Compound  Case  Functional  Remark  Result
bare W(110) surface  reaction [C4H9S]* + WF6 → F* + [C4H9S]WF5* at a full inhibitor layer of butanethiol (bound by BuSH → C4H9S* + ½ H2; 6.1 per nm²), in-plane cell area 1.48 nm²  optB88-vdW//r2SCAN+rVV10  not checked against measurements; a higher saddle may lie on the way; an inhibitor lifts off the surface, over an unknown barrier; includes a rearrangement of the surface; the top may be a constrained point on the way into the layer  apparent activation energy relative to the separated reactants 0.92 eV
amorphous HfO2 with 6.7 OH per 100 Å² of surface  reaction acetone → C3H5O* + H* (as an enolate), in-plane cell area 1.19 nm²  optB88-vdW//r2SCAN+rVV10  not checked against measurements; one patch of a glass that a learned potential made  reaction energy from the separated reactants to the adsorbed products, with the surface annealed -0.51 eV
bare Ru(0001)  reaction Hf(OtBu)4 → Hf(OtBu)3* + OtBu* (Hf(OtBu)4 = tetrakis(tert-butoxo)hafnium) at a full inhibitor layer of (dimethylamino)trimethylsilane (bound by SiMe3(NMe2) → SiC5H14N* + ½ H2; 1.9 per nm²), 1.57 nm² cell, gas at 10 Pa  transition-state theory on r2SCAN+rVV10  not checked against measurements; from a constrained structure, not a true saddle; the inhibitors move aside, over an unknown barrier; with estimated vibrations  log10 of the surface reaction rate constant relative to the adsorbed state, k in s⁻¹, T = 250 °C -18.5
clean (100) surface of TiN  reaction MoCl5 → MoCl4* + Cl* at a full inhibitor layer of benzenethiol (bound by PhSH → C6H5S* + ½ H2; 2.8 per nm²), in-plane cell area 1.78 nm²  r2SCAN+rVV10  not checked against measurements; a lower path may exist; the inhibitors move aside, over an unknown barrier; the top may be a constrained point on the way into the layer  apparent activation energy relative to the separated reactants -0.83 eV; inhibitor-induced shift in transition-state energy (inhibited minus uninhibited surface, each at its best site) 4.80 eV